compound, system, theory, reacting C-H distance at the transition state [Å], reacting H-Ru distance at the transition state [Å], reacting C-Ru distance at the transition state [Å]
bare Ru(0001), "reaction Hf(NMe2)4 → C8H23HfN4* + H* (by C-H scission; Hf(NMe2)4 = tetrakis(dimethylamido)hafnium) at a full inhibitor layer of butylamine (bound by BuNH2 → C4H10N* + ½ H2; 2.5 per nm²), 1.57 nm² cell", r2SCAN+rVV10, 1.62, 1.64, 2.33